the gas-phase dissociative ionization e⁻ + YH(NMe2)2 → YH(NMe2) + NMe2⁺ (rearranged) + 2 e⁻
functional: B2GP-PLYP-D3(BJ)//ωB97X-D3(BJ)
remark: not checked against measurements
thermochemical threshold at 0 K: 9.46 eV

the gas-phase dissociative ionization e⁻ + Fe(CO)3(py) → Fe(CO)2(py) + CO⁺ + 2 e⁻, py: pyridine
functional: r2SCAN-D4//ωB97X-D3(BJ)
remark: not checked against measurements
thermochemical threshold at 0 K: 15.58 eV

gas-phase dissociative ionization e⁻ + MnCp(C2H4)(CO)2 → MnCp(CO)2⁺ + C2H4 + 2 e⁻
functional: r2SCAN-D4//ωB97X-D3(BJ)
remark: not checked against measurements; the double hybrid and the other functionals disagree; a ground state's spin is unsure
thermochemical threshold at 0 K: 8.60 eV

the gas-phase dissociative electron attachment e⁻ + PCl2(NiPr2) → PCl(NiPr2) + Cl⁻
functional: PBE0-D3(BJ)//ωB97X-D3(BJ)
remark: not checked against measurements
thermochemical threshold at 0 K: -0.03 eV

gas-phase ion-pair formation e⁻ + Sn(NMe2) → Sn⁻ + NMe2⁺ (rearranged) + e⁻
functional: r2SCAN-D4//ωB97X-D3(BJ)
remark: not checked against measurements
thermochemical threshold at 0 K: 7.07 eV

the gas-phase dissociative ionization e⁻ + ZnCpMe → ZnCp + CH3⁺ + 2 e⁻
functional: CCSD(T)//ωB97X-D3(BJ)
remark: not checked against measurements
thermochemical threshold at 0 K: 12.92 eV

gas-phase dissociative ionization e⁻ + Nb(O)HEt2 → Nb(O)Et2⁺ + H + 2 e⁻
functional: r2SCAN-D4//ωB97X-D3(BJ)
remark: not checked against measurements
thermochemical threshold at 0 K: 9.33 eV

gas-phase ion-pair formation e⁻ + MgCp(SiMe3) → MgCp⁻ + SiMe3⁺ + e⁻
functional: B2GP-PLYP-D3(BJ)//ωB97X-D3(BJ)
remark: not checked against measurements
thermochemical threshold at 0 K: 7.67 eV

gas-phase dissociative electron attachment e⁻ + MgCl(NEtMe) → Mg(NEtMe)⁻ + Cl
functional: CCSD(T)//ωB97X-D3(BJ)
remark: not checked against measurements
thermochemical threshold at 0 K: 3.72 eV

gas-phase dissociative electron attachment e⁻ + YH(tBu)2 → YH(tBu) + tBu⁻
functional: B2GP-PLYP-D3(BJ)//ωB97X-D3(BJ)
remark: not checked against measurements
thermochemical threshold at 0 K: 2.66 eV

gas-phase dissociative ionization e⁻ + BCl2(iPr-amd) → BCl2⁺ + iPr-amd + 2 e⁻, iPr-amd: N,N'-diisopropylacetamidinato
functional: ωB97M-V//ωB97X-D3(BJ)
remark: not checked against measurements
thermochemical threshold at 0 K: 12.71 eV

gas-phase dissociative ionization e⁻ + SbMe2(NiPr2) → SbMe(NiPr2) + CH3⁺ + 2 e⁻
functional: ωB97M-V//ωB97X-D3(BJ)
remark: not checked against measurements
thermochemical threshold at 0 K: 12.22 eV

gas-phase dissociative electron attachment e⁻ + IrH(chd) → Ir(chd) + H⁻, chd: 1,3-cyclohexadiene
functional: CCSD(T)//ωB97X-D3(BJ)
remark: not checked against measurements; some of this molecule's thresholds have a large triples correction
thermochemical threshold at 0 K: 3.03 eV

the gas-phase dissociative electron attachment e⁻ + SeCl(NEt2) → Se(NEt2)⁻ + Cl
functional: PBE0-D3(BJ)//ωB97X-D3(BJ)
remark: not checked against measurements
thermochemical threshold at 0 K: 1.19 eV

neutral loss of CF3 on electron ionization of gaseous Co(CF3)(CO)3 (products: Co(CO)3⁺ + CF3 + 2 e⁻)
functional: ωB97M-V//ωB97X-D3(BJ)
remark: not checked against measurements; a ground state's spin is unsure
thermochemical threshold at 0 K: 8.93 eV

the gas-phase dissociative ionization e⁻ + Y(allyl)3 → Y(allyl)2⁺ + allyl + 2 e⁻
functional: B2GP-PLYP-D3(BJ)//ωB97X-D3(BJ)
remark: not checked against measurements
thermochemical threshold at 0 K: 8.28 eV

gas-phase dissociative electron attachment e⁻ + Mg(NHMe)(NEtMe) → Mg(NEtMe)⁻ + NHMe
functional: B2GP-PLYP-D3(BJ)//ωB97X-D3(BJ)
remark: not checked against measurements
thermochemical threshold at 0 K: 2.13 eV

the gas-phase dissociative ionization e⁻ + GaCl3(SMe2) → GaCl3 + Me2S⁺ + 2 e⁻
functional: CCSD(T)//ωB97X-D3(BJ)
remark: not checked against measurements
thermochemical threshold at 0 K: 9.80 eV

the gas-phase ion-pair formation e⁻ + TeH(hmds) → TeH⁻ + hmds⁺ (rearranged) + e⁻, hmds: bis(trimethylsilyl)amido
functional: r2SCAN-D4//ωB97X-D3(BJ)
remark: not checked against measurements
thermochemical threshold at 0 K: 5.84 eV

F⁻ formation from gaseous OsOF4 by electron-induced ion-pair dissociation, leaving OsOF3⁺
functional: CCSD(T)//ωB97X-D3(BJ)
remark: not checked against measurements; some of this molecule's thresholds have a large triples correction
thermochemical threshold at 0 K: 10.97 eV